Simulation summary

crystal & symmetry & case & method & Seebeck coefficient at 600 K (doping 1e+18 per cm³) [μV/K] & Seebeck coefficient at 600 K (doping 1e+19 per cm³) [μV/K] & Seebeck coefficient at 600 K (doping 1e+20 per cm³) [μV/K] \\
\hline
AlF3 & Pm-3m & electrons & r2SCAN with spin–orbit coupling & -510 & -314 & -136 \\